Relaxed structures from a DFT study of a Ga dangling bond (backed by three N) near the interface of SiO2 on the polar faces of GaN

They can include metastable forms and reference structures, such as a clean host or a free molecule. Learned potentials proposed many of the starting structures, and made any amorphous part.

A reaction's end (Ga79H8N76O73Si33, net moment 1 μB), relaxed in r2SCAN:
269
Lattice="11.4786 0 0 -0.4415 11.4701 0 0.483 -0.349 25.1699" pbc="T T T"
N 2.287 8.883 0.427
N 8.448 7.239 0.505
N 4.586 11.145 0.582
N 9.369 4.217 0.687
N 6.239 4.918 0.73
N 3.212 5.77 0.703
N 0.104 6.513 0.705
N 5.402 8.048 0.672
N 1.877 0.494 0.84
N 1 3.507 0.834
N 10.699 9.597 0.814
N 7.713 10.385 0.821
N 10.305 1.221 0.89
N 7.186 1.958 0.876
N 4.1 2.761 0.949
Ga 10.243 7.771 1.245
Ga 4.062 9.383 1.202
Ga 3.713 0.919 1.327
Ga 8.004 5.467 1.257
Ga 1.866 7.095 1.252
Ga 7.188 8.584 1.316
Ga 1.015 10.125 1.315
Ga 6.75 0.146 1.364
Ga 8.965 2.464 1.418
Ga 2.753 4.034 1.424
Ga 11.109 4.773 1.352
Ga 4.988 6.239 1.357
Ga 0.553 1.742 1.484
Ga 5.872 3.221 1.507
Ga 9.443 10.922 1.478
N 8.05 5.533 3.246
N 1.887 7.084 3.233
N 10.241 7.815 3.234
N 4.081 9.354 3.204
N 6.744 0.158 3.325
N 3.675 0.928 3.307
N 11.136 4.762 3.309
N 4.977 6.295 3.298
N 7.18 8.574 3.268
N 1.012 10.106 3.273
N 0.576 1.719 3.401
N 8.942 2.474 3.367
N 5.865 3.228 3.419
N 2.761 4.018 3.357
N 9.408 10.882 3.4
Ga 1.908 0.419 3.941
Ga 9.364 4.273 3.95
Ga 3.206 5.814 3.934
Ga 0.11 6.563 3.89
Ga 8.498 7.299 3.925
Ga 5.403 8.088 3.908
Ga 2.34 8.85 3.918
Ga 10.73 9.579 3.939
Ga 4.537 11.117 3.943
Ga 10.281 1.209 4.001
Ga 7.185 1.937 3.995
Ga 4.081 2.716 3.981
Ga 0.992 3.513 3.983
Ga 6.305 5.034 3.966
Ga 7.627 10.355 3.957
N 1.897 0.424 5.888
N 10.284 1.203 5.939
N 7.175 1.951 5.931
N 4.085 2.73 5.928
N 0.996 3.504 5.913
N 9.362 4.274 5.9
N 6.295 5.039 5.915
N 3.221 5.815 5.882
N 0.118 6.567 5.865
N 8.498 7.315 5.892
N 5.418 8.089 5.882
N 2.346 8.858 5.883
N 10.738 9.599 5.896
N 7.629 10.364 5.911
N 4.541 11.126 5.909
Ga 3.649 0.935 6.539
Ga 0.589 1.705 6.542
Ga 8.943 2.475 6.536
Ga 5.862 3.249 6.548
Ga 2.762 4.034 6.521
Ga 11.139 4.774 6.506
Ga 1.891 7.075 6.509
Ga 10.263 7.83 6.527
Ga 1.02 10.128 6.542
Ga 9.404 10.876 6.533
Ga 6.749 0.169 6.559
Ga 8.046 5.541 6.571
Ga 4.979 6.312 6.56
Ga 7.178 8.59 6.551
Ga 4.106 9.35 6.56
N 11.129 4.761 8.443
N 6.761 0.176 8.513
N 3.649 0.948 8.486
N 0.615 1.702 8.483
N 8.937 2.464 8.463
N 5.865 3.259 8.499
N 2.757 4.059 8.45
N 8.027 5.538 8.537
N 4.989 6.314 8.53
N 1.899 7.079 8.459
N 10.25 7.844 8.5
N 7.181 8.601 8.518
N 4.118 9.351 8.54
N 1.033 10.146 8.507
N 9.421 10.88 8.479
Ga 4.065 2.767 9.05
Ga 0.126 6.54 9.016
Ga 10.306 1.222 9.083
Ga 7.182 1.974 9.147
Ga 1.005 3.503 9.101
Ga 9.366 4.233 9.102
Ga 2.324 8.849 9.125
Ga 10.756 9.639 9.122
Ga 4.543 11.177 9.114
Ga 1.912 0.451 9.227
Ga 6.263 5.016 9.232
Ga 3.219 5.808 9.16
Ga 8.472 7.314 9.152
Ga 5.451 8.069 9.203
Ga 7.668 10.385 9.162
N 4.015 2.813 10.938
N 0.115 6.554 10.942
N 10.329 1.229 10.971
N 0.984 3.538 11.02
N 9.338 4.196 11.022
N 7.151 1.977 11.103
N 3.225 5.84 11.106
N 2.352 8.842 11.097
N 10.818 9.601 11.124
N 7.729 10.396 11.1
N 4.539 11.192 11.088
N 8.474 7.307 11.169
N 5.472 8.093 11.233
N 1.962 0.447 11.254
N 6.222 5 11.252
Ga 10.276 7.816 11.378
Ga 4.122 9.395 11.473
Ga 11.099 4.752 11.553
Ga 6.798 0.184 11.723
Ga 3.752 1.094 11.729
Ga 8.969 2.403 11.72
Ga 5.744 3.149 11.724
Ga 2.716 4.041 11.745
Ga 8.046 5.452 11.749
Ga 1.862 7.049 11.656
Ga 9.518 10.95 11.692
Ga 0.548 1.762 11.863
Ga 7.246 8.676 11.907
Ga 1.086 10.133 11.906
Ga 4.929 6.312 11.962
O 4.886 2.055 13.198
H 2.697 4.049 13.275
O 10.901 5.198 13.309
O 6.103 11.236 13.438
O 10.203 11.273 13.363
O 8.947 1.868 13.46
O 8.254 5.181 13.514
H 0.432 6.32 13.51
N 1.275 6.935 13.502
O 1.48 9.679 13.65
O 7.394 8.954 13.706
O 4.796 6.382 13.802
H 1.035 7.874 13.816
H 1.881 6.496 14.192
Si 9.739 0.751 14.334
Si 9.642 5.231 14.308
Si 6.963 10.334 14.462
Si 4.944 2.416 14.806
O 6.095 3.574 14.908
O 3.252 8.118 14.984
Si 2.387 9.508 14.972
O 3.437 10.732 14.982
O 8.238 11.186 15.023
O 9.721 6.614 15.203
Si 4.022 6.689 15.185
O 3.481 2.942 15.273
O 9.838 4.003 15.31
O 10.668 1.503 15.45
O 2.836 5.527 15.378
O 0.911 3.545 15.733
O 5.931 10.139 15.716
O 5.385 1.194 15.762
Si 2.46 4.016 15.928
Si 10.872 3.005 16.031
O 7.469 5.673 16.049
Si 4.651 11.086 16.008
Si 6.826 4.171 16.23
O 1.476 9.489 16.289
Si 8.638 6.782 16.399
O 4.886 6.746 16.576
O 8.268 8.361 16.604
O 7.85 3.09 16.846
O 10.465 9.849 16.891
O 5.639 4.365 17.324
O 2.677 4.055 17.505
Si 8.985 9.532 17.49
Si 0.466 9.578 17.524
O 4.132 10.807 17.509
O 10.378 3.028 17.598
O 8.008 10.803 17.736
Si 5.338 5.856 17.89
O 9.212 6.334 17.85
Si 8.831 3.011 18.145
O 0.515 8.175 18.355
O 0.92 10.804 18.501
O 6.688 6.32 18.7
Si 2.768 4.828 18.903
O 4.107 5.756 18.93
Si 4.806 -0.197 19.043
O 8.548 1.655 18.959
O 9.342 9.057 19.008
Si 7.947 0.163 19.053
O 8.438 4.246 19.135
O 1.483 5.785 19.111
Si 8.229 5.856 19.058
O 6.358 0.194 19.179
O 3.952 1.158 19.297
Si 1.013 7.253 19.596
Si 1.143 -0.178 20.043
O 2.836 3.632 19.965
O 3.947 10.036 20.021
O 1.614 1.345 20.329
Si 3.078 2.08 20.311
O 2.299 7.963 20.265
Si 9.411 9.994 20.341
O 8.067 10.882 20.385
O 10.62 11.069 20.381
O 8.674 6.531 20.451
O 11.289 7.023 20.676
Si 2.817 9.334 20.951
O 1.565 10.357 21.035
Si 9.825 7.282 21.305
O 9.573 8.873 21.474
O 3.924 2.202 21.679
O 5.343 0.056 22.31
O 3.223 8.947 22.48
Si 4.824 1.489 22.797
O 9.678 6.723 22.845
O 5.739 8.976 23.378
O 4.911 4.486 23.494
O 11.073 4.581 23.53
O 2.321 5.076 23.542
O 1.095 7.672 23.508
O 9.764 2.24 23.608
O 6.04 2.255 23.557
O 8.357 4.423 23.614
O 6.978 6.583 23.644
O 1.119 1.22 23.718
O 7.785 -0.229 23.78
O 4.281 6.93 23.784
Si 2.261 8.725 23.785
O 8.338 8.655 23.797
Ga 5.599 10.715 23.754
O 9.912 10.675 23.8
O 3.701 1.034 23.948
Ga 0.748 5.915 23.914
Si 8.532 7.071 23.934
O 1.613 10.225 23.866
Si 9.785 3.781 24.032
Ga 6.598 4.023 23.95
Ga 10.854 0.915 24.086
Si 3.772 5.407 24.075
Si 5.737 7.581 24.07
Si 8.446 10.19 24.218
Si 2.301 0.3 24.251
H 7.641 1.578 25.019
H 1.491 3.108 24.98
H 11.13 9.367 24.967
H 4.663 2.442 25.104

A reaction's end (Ga79H8N76O73Si33, net moment 1 μB), relaxed in r2SCAN:
269
Lattice="11.4786 0 0 -0.4415 11.4701 0 0.483 -0.349 25.1699" pbc="T T T"
N 2.293 8.878 0.437
N 8.451 7.224 0.51
N 4.587 11.136 0.595
N 9.375 4.205 0.698
N 6.241 4.903 0.742
N 3.214 5.758 0.713
N 0.111 6.505 0.712
N 5.402 8.034 0.685
N 1.882 0.487 0.842
N 1.003 3.493 0.847
N 10.702 9.585 0.824
N 7.715 10.376 0.836
N 10.308 1.21 0.902
N 7.191 1.948 0.89
N 4.102 2.746 0.957
Ga 4.065 9.372 1.217
Ga 3.712 0.906 1.343
Ga 8.007 5.453 1.267
Ga 1.872 7.086 1.264
Ga 10.246 7.757 1.254
Ga 7.191 8.571 1.323
Ga 1.019 10.117 1.32
Ga 6.753 0.135 1.377
Ga 8.971 2.454 1.433
Ga 2.756 4.02 1.434
Ga 11.116 4.764 1.361
Ga 4.99 6.224 1.369
Ga 0.557 1.728 1.497
Ga 5.872 3.207 1.519
Ga 9.447 10.911 1.491
N 1.892 7.065 3.248
N 10.247 7.793 3.244
N 4.085 9.336 3.215
N 6.748 0.138 3.335
N 3.673 0.91 3.321
N 11.142 4.744 3.32
N 8.054 5.513 3.255
N 4.98 6.272 3.309
N 7.186 8.554 3.273
N 1.016 10.09 3.279
N 0.578 1.697 3.416
N 8.948 2.456 3.385
N 5.863 3.208 3.432
N 2.761 3.997 3.368
N 9.413 10.864 3.413
Ga 3.21 5.79 3.949
Ga 0.116 6.541 3.907
Ga 8.501 7.278 3.934
Ga 5.41 8.067 3.915
Ga 2.342 8.833 3.928
Ga 10.736 9.558 3.944
Ga 1.909 0.397 3.961
Ga 10.284 1.187 4.022
Ga 7.186 1.916 4.005
Ga 4.079 2.695 3.998
Ga 0.995 3.492 3.996
Ga 9.37 4.257 3.962
Ga 6.31 5.013 3.977
Ga 7.63 10.333 3.967
Ga 4.54 11.099 3.951
N 1.894 0.394 5.913
N 7.174 1.926 5.939
N 4.076 2.702 5.948
N 0.996 3.473 5.929
N 9.372 4.255 5.914
N 6.304 5.013 5.924
N 3.226 5.776 5.9
N 0.129 6.535 5.886
N 8.504 7.287 5.898
N 5.427 8.059 5.882
N 2.347 8.838 5.891
N 10.745 9.568 5.897
N 7.634 10.334 5.919
N 4.545 11.104 5.908
N 10.286 1.174 5.967
Ga 8.937 2.46 6.536
Ga 11.147 4.741 6.529
Ga 1.909 7.053 6.515
Ga 10.266 7.804 6.534
Ga 9.411 10.83 6.543
Ga 6.752 0.138 6.567
Ga 3.653 0.898 6.557
Ga 0.594 1.68 6.566
Ga 5.858 3.225 6.551
Ga 2.752 4 6.55
Ga 8.053 5.519 6.588
Ga 4.988 6.287 6.567
Ga 7.184 8.558 6.569
Ga 4.118 9.325 6.557
Ga 1.013 10.096 6.568
N 6.766 0.139 8.516
N 3.646 0.896 8.505
N 0.608 1.674 8.525
N 8.925 2.456 8.463
N 5.848 3.23 8.496
N 2.722 4.005 8.497
N 11.147 4.722 8.481
N 4.996 6.28 8.532
N 1.936 7.056 8.466
N 10.263 7.804 8.494
N 7.195 8.56 8.528
N 4.139 9.323 8.508
N 1.016 10.106 8.544
N 9.439 10.815 8.492
N 8.039 5.511 8.553
Ga 10.27 1.175 9.02
Ga 0.145 6.527 8.981
Ga 7.164 1.944 9.13
Ga 4.06 2.715 9.061
Ga 9.374 4.218 9.127
Ga 3.244 5.752 9.141
Ga 2.374 8.853 9.124
Ga 1.912 0.404 9.234
Ga 0.979 3.458 9.188
Ga 6.269 4.985 9.232
Ga 8.503 7.29 9.195
Ga 5.447 8.054 9.236
Ga 10.751 9.554 9.206
Ga 7.673 10.344 9.162
Ga 4.55 11.112 9.155
N 10.237 1.185 10.898
N 3.989 2.758 10.943
N 0.217 6.525 10.887
N 7.134 1.959 11.077
N 9.372 4.204 11.065
N 3.24 5.752 11.132
N 2.393 8.848 11.079
N 7.743 10.365 11.106
N 4.547 11.147 11.089
N 0.904 3.429 11.212
N 6.218 4.946 11.241
N 8.522 7.26 11.175
N 5.495 8.048 11.195
N 10.791 9.492 11.247
N 1.931 0.405 11.302
Ga 1.946 7.065 11.376
Ga 11.109 4.824 11.626
Ga 6.786 0.152 11.686
Ga 3.776 1.025 11.729
Ga 0.433 1.563 11.721
Ga 8.921 2.411 11.673
Ga 5.723 3.11 11.726
Ga 8.018 5.44 11.747
Ga 10.334 7.623 11.682
Ga 9.527 10.908 11.684
Ga 2.721 3.959 11.805
Ga 4.97 6.305 11.945
Ga 7.254 8.613 11.863
Ga 4.167 9.365 11.899
Ga 1.095 10.038 11.934
O 10.691 6.037 13.084
O 10.955 0.323 13.197
O 4.875 2.021 13.197
H 2.736 3.889 13.324
O 6.678 -0.144 13.439
O 8.933 1.979 13.433
O 8.213 5.238 13.527
O 7.426 8.928 13.656
O 1.355 9.629 13.686
O 4.884 6.385 13.771
Si 9.615 5.543 14.228
Si 9.807 0.914 14.266
Si 7.074 10.337 14.386
Si 4.953 2.358 14.811
O 3.023 7.908 14.831
O 8.497 11.095 14.759
O 6.051 3.576 14.877
Si 2.338 9.379 14.933
O 10.164 4.226 14.952
O 3.502 10.518 14.993
Si 3.958 6.6 15.073
O 2.933 5.339 15.192
O 9.544 6.831 15.21
O 3.514 2.812 15.375
O 10.53 1.659 15.5
H 0.418 6.74 15.521
O 1.016 3.327 15.618
O 5.421 1.108 15.71
O 6.083 10.169 15.677
Si 10.917 3.183 15.929
Si 2.482 3.954 15.899
O 7.318 5.826 15.992
Si 4.717 10.996 15.967
Si 6.764 4.283 16.151
O 1.525 9.428 16.326
N 0.567 6.184 16.353
Si 8.457 6.94 16.387
O 4.755 6.765 16.517
O 8.154 8.519 16.627
O 7.919 3.299 16.692
H 1.389 6.578 16.788
O 10.499 9.826 16.878
H 11.279 6.4 16.977
O 5.614 4.419 17.292
O 10.375 3.356 17.468
O 2.587 4.145 17.48
Si 0.498 9.586 17.536
Si 8.998 9.63 17.475
O 4.245 10.748 17.496
O 8.107 10.969 17.663
Si 5.265 5.916 17.834
O 9.098 6.459 17.8
Si 8.842 3.201 18.031
O 0.525 8.244 18.465
O 0.939 10.848 18.474
O 6.605 6.419 18.655
O 8.586 1.817 18.809
Si 2.74 4.859 18.899
O 4.062 5.807 18.9
Si 4.887 -0.198 19.015
Si 8.016 0.316 18.976
Si 8.145 5.969 19.028
O 9.309 9.155 18.999
O 6.424 0.278 19.131
O 8.375 4.363 19.074
O 1.47 5.815 19.223
O 3.986 1.131 19.265
Si 1.027 7.301 19.688
O 2.903 3.635 19.919
Si 1.203 -0.147 20.023
O 4.05 10.036 20.019
O 1.648 1.387 20.29
Si 3.129 2.083 20.271
O 2.335 7.994 20.327
Si 9.422 10.083 20.333
O 8.153 11.078 20.324
O 8.63 6.625 20.414
O 10.699 11.068 20.412
O 11.264 7.101 20.727
Si 2.898 9.375 20.963
O 1.673 10.429 21.01
Si 9.776 7.354 21.302
O 9.494 8.944 21.464
O 3.967 2.195 21.646
O 5.356 0.047 22.32
O 3.264 8.991 22.506
Si 4.833 1.482 22.792
O 9.64 6.745 22.819
O 5.749 8.969 23.398
O 4.916 4.484 23.501
O 11.06 4.604 23.537
O 1.131 7.661 23.5
O 6.042 2.248 23.564
O 9.775 2.242 23.612
O 8.359 4.423 23.629
O 2.324 5.053 23.554
O 1.116 1.215 23.726
O 6.968 6.572 23.656
O 7.787 -0.235 23.795
O 4.271 6.926 23.794
O 8.331 8.647 23.821
Si 2.282 8.728 23.79
Ga 5.599 10.708 23.771
O 9.912 10.668 23.814
O 3.695 1.037 23.931
Ga 0.761 5.913 23.92
Si 8.521 7.061 23.941
O 1.607 10.217 23.873
Si 9.789 3.781 24.042
Ga 6.599 4.015 23.962
Ga 10.852 0.908 24.099
Si 3.773 5.397 24.085
Si 5.731 7.572 24.084
Si 8.446 10.183 24.234
Si 2.302 0.295 24.251
H 7.647 1.568 25.033
H 1.495 3.091 24.993
H 11.132 9.357 24.977
H 4.665 2.423 25.111

A reaction's end (Ga79H8N76O73Si33, net moment 1 μB), relaxed in r2SCAN:
269
Lattice="11.4786 0 0 -0.4415 11.4701 0 0.483 -0.349 25.1699" pbc="T T T"
N 2.286 8.882 0.429
N 8.446 7.241 0.504
N 4.581 11.143 0.59
N 9.363 4.218 0.689
N 6.234 4.917 0.734
N 3.206 5.768 0.709
N 0.101 6.515 0.706
N 5.398 8.043 0.678
N 1.873 0.496 0.84
N 0.995 3.507 0.839
N 10.696 9.599 0.814
N 7.708 10.383 0.821
N 10.299 1.224 0.894
N 7.179 1.96 0.882
N 4.092 2.762 0.956
Ga 10.239 7.772 1.246
Ga 4.058 9.38 1.21
Ga 3.707 0.919 1.335
Ga 7.998 5.469 1.259
Ga 1.862 7.095 1.257
Ga 7.183 8.582 1.318
Ga 1.013 10.125 1.314
Ga 6.745 0.146 1.368
Ga 8.959 2.467 1.423
Ga 2.745 4.034 1.434
Ga 11.104 4.775 1.353
Ga 4.981 6.237 1.366
Ga 0.548 1.742 1.488
Ga 5.864 3.222 1.514
Ga 9.438 10.923 1.478
N 8.038 5.536 3.247
N 1.877 7.085 3.238
N 10.231 7.815 3.232
N 4.07 9.355 3.211
N 6.732 0.16 3.327
N 3.664 0.932 3.316
N 11.126 4.764 3.309
N 4.964 6.295 3.307
N 7.167 8.575 3.268
N 1.005 10.108 3.273
N 0.566 1.721 3.407
N 8.93 2.48 3.373
N 5.849 3.233 3.426
N 2.747 4.02 3.366
N 9.396 10.885 3.4
Ga 1.897 0.42 3.947
Ga 3.193 5.815 3.949
Ga 0.1 6.564 3.896
Ga 8.487 7.302 3.926
Ga 5.392 8.088 3.916
Ga 2.329 8.849 3.925
Ga 10.721 9.581 3.934
Ga 4.525 11.118 3.947
Ga 10.268 1.212 4.003
Ga 7.17 1.94 3.996
Ga 4.066 2.72 3.993
Ga 0.978 3.518 3.991
Ga 9.355 4.282 3.953
Ga 6.295 5.038 3.974
Ga 7.613 10.356 3.956
N 1.881 0.427 5.896
N 10.264 1.21 5.944
N 7.151 1.957 5.931
N 4.061 2.737 5.943
N 0.976 3.51 5.923
N 9.352 4.291 5.903
N 6.28 5.046 5.921
N 3.2 5.813 5.9
N 0.104 6.567 5.865
N 8.482 7.322 5.886
N 5.4 8.088 5.89
N 2.329 8.857 5.89
N 10.726 9.602 5.884
N 7.607 10.366 5.907
N 4.523 11.128 5.914
Ga 3.634 0.937 6.545
Ga 0.573 1.712 6.54
Ga 8.917 2.497 6.519
Ga 2.734 4.037 6.545
Ga 11.126 4.784 6.531
Ga 1.867 7.074 6.527
Ga 10.249 7.833 6.527
Ga 1 10.126 6.544
Ga 9.387 10.868 6.518
Ga 6.733 0.172 6.559
Ga 5.842 3.26 6.552
Ga 8.032 5.555 6.581
Ga 4.959 6.312 6.573
Ga 7.164 8.591 6.558
Ga 4.088 9.35 6.565
N 8.897 2.5 8.442
N 6.739 0.185 8.517
N 3.632 0.951 8.499
N 0.587 1.704 8.491
N 5.835 3.275 8.503
N 2.71 4.055 8.486
N 11.122 4.772 8.475
N 8.014 5.558 8.539
N 4.958 6.31 8.546
N 1.868 7.077 8.475
N 10.235 7.854 8.471
N 7.163 8.604 8.519
N 4.097 9.355 8.546
N 1.012 10.145 8.508
N 9.397 10.871 8.457
Ga 10.244 1.225 8.99
Ga 7.153 1.991 9.132
Ga 4.041 2.776 9.058
Ga 0.962 3.496 9.146
Ga 9.351 4.262 9.114
Ga 0.078 6.575 9.076
Ga 2.3 8.844 9.124
Ga 10.729 9.618 9.146
Ga 4.527 11.173 9.12
Ga 1.893 0.441 9.2
Ga 6.26 5.032 9.242
Ga 3.183 5.811 9.182
Ga 8.489 7.338 9.19
Ga 5.434 8.069 9.202
Ga 7.65 10.385 9.15
N 10.212 1.26 10.869
N 3.991 2.82 10.946
N 9.336 4.242 11.036
N 0.058 6.592 10.976
N 7.119 1.998 11.088
N 0.912 3.451 11.122
N 3.169 5.82 11.137
N 8.465 7.339 11.133
N 2.321 8.839 11.094
N 10.792 9.642 11.097
N 7.714 10.415 11.101
N 4.516 11.187 11.111
N 5.436 8.09 11.227
N 1.935 0.46 11.267
N 6.225 5.012 11.271
Ga 4.086 9.382 11.476
Ga 0.43 1.622 11.647
Ga 11.092 4.809 11.615
Ga 9.521 10.978 11.614
Ga 6.784 0.201 11.706
Ga 3.744 1.102 11.726
Ga 8.913 2.469 11.682
Ga 5.723 3.172 11.724
Ga 1.796 7.052 11.665
Ga 2.681 4.017 11.779
Ga 8.056 5.526 11.758
Ga 10.25 7.857 11.791
Ga 7.238 8.659 11.864
Ga 1.044 10.115 11.895
Ga 4.902 6.304 11.953
O 10.991 0.312 13.134
O 4.882 2.074 13.197
H 2.661 3.964 13.307
H 10.279 8.002 13.323
O 9.026 2.014 13.444
O 11.129 5.185 13.398
O 6.664 -0.071 13.462
O 8.441 5.319 13.505
N 1.331 6.913 13.541
O 1.507 9.74 13.63
O 7.3 8.965 13.661
O 4.809 6.301 13.793
H 0.581 7.476 13.936
Si 9.885 0.901 14.236
H 1.651 6.198 14.195
Si 9.814 5.301 14.326
Si 7.072 10.394 14.387
O 8.53 11.102 14.707
Si 4.976 2.427 14.803
O 6.138 3.58 14.889
O 3.213 8.046 14.871
Si 2.427 9.48 14.918
O 3.581 10.62 14.937
Si 4.006 6.647 15.146
O 3.512 2.937 15.287
O 9.886 4.043 15.324
O 9.868 6.621 15.306
O 2.828 5.495 15.38
O 10.694 1.553 15.48
O 6.131 10.275 15.722
O 5.391 1.201 15.759
O 0.946 3.53 15.773
Si 2.491 3.996 15.955
O 7.522 5.707 16.028
Si 4.746 11.078 15.982
Si 10.893 3.054 16.077
Si 6.869 4.21 16.203
O 1.571 9.489 16.275
Si 8.706 6.79 16.417
O 4.868 6.765 16.54
O 8.338 8.375 16.596
O 7.88 3.125 16.839
O 10.554 9.835 16.861
O 5.669 4.407 17.284
O 2.719 4.045 17.526
Si 9.075 9.541 17.47
Si 0.549 9.558 17.504
O 4.2 10.773 17.473
O 10.389 3.075 17.635
O 8.135 10.849 17.688
Si 5.35 5.891 17.857
O 9.23 6.345 17.886
Si 8.832 3.048 18.158
O 0.579 8.149 18.325
O 0.991 10.778 18.492
O 6.693 6.364 18.675
Si 2.812 4.831 18.916
O 4.132 5.784 18.91
Si 4.862 -0.23 19.012
Si 8.011 0.166 19.013
O 8.552 1.681 18.951
O 9.417 9.072 18.991
O 6.421 0.138 19.129
O 1.516 5.768 19.145
Si 8.219 5.883 19.071
O 8.409 4.27 19.152
O 4.026 1.137 19.28
Si 1.037 7.244 19.596
Si 1.205 -0.174 20.022
O 2.925 3.632 19.968
O 3.991 10.012 20
O 1.671 1.357 20.273
Si 3.145 2.07 20.285
O 2.307 7.97 20.279
Si 9.472 10.006 20.326
O 8.13 10.895 20.348
O 10.683 11.077 20.367
O 8.658 6.561 20.464
O 11.289 7.024 20.652
Si 2.856 9.337 20.951
O 1.629 10.389 21.036
Si 9.834 7.295 21.303
O 9.608 8.89 21.467
O 3.962 2.183 21.668
O 5.348 0.04 22.323
O 3.244 8.947 22.484
Si 4.838 1.477 22.805
O 9.686 6.732 22.841
O 5.746 8.969 23.388
O 4.906 4.472 23.504
O 11.07 4.586 23.534
O 2.32 5.071 23.547
O 1.106 7.67 23.5
O 6.051 2.246 23.566
O 9.765 2.243 23.608
O 8.355 4.424 23.615
O 6.982 6.582 23.647
O 1.118 1.218 23.717
O 7.784 -0.229 23.784
O 4.284 6.92 23.786
Si 2.27 8.725 23.783
O 8.344 8.657 23.788
Ga 5.6 10.705 23.77
O 9.912 10.679 23.804
O 3.701 1.04 23.948
Ga 0.749 5.917 23.916
Si 8.536 7.073 23.932
O 1.623 10.225 23.863
Si 9.783 3.783 24.034
Ga 6.597 4.019 23.956
Ga 10.853 0.918 24.091
Si 3.77 5.4 24.081
Si 5.738 7.573 24.076
Si 8.446 10.19 24.219
Si 2.303 0.302 24.25
H 7.631 1.581 25.025
H 1.489 3.108 24.985
H 11.127 9.37 24.967
H 4.65 2.444 25.11
